DFT results

1. (0001)-oriented hexagonal Ba₃MnN₃ surface (P6₃/m, No. 176), film thickness 10.9 Å: optPBE-vdW (remark: doubtful: it includes the strain energy of another functional's geometry) E_surf 0.55 J m-2
2. Sr2Ag6Sn (P-3m1), (10-10) surface, 10.3 Å film: DFT (r2SCAN) E_surf 0.71 J m-2
3. Ga2BAs2Sb (Imm2), (100) surface, 3.9 Å film: DFT (PBEsol) E_surf 0.61 J m-2
4. (110)-oriented tetragonal ordered TaW₀.₂Mo₀.₈ surface (P4/mmm, No. 123), film thickness 6.8 Å: DFT (PBEsol) E_surf 3.13 J m-2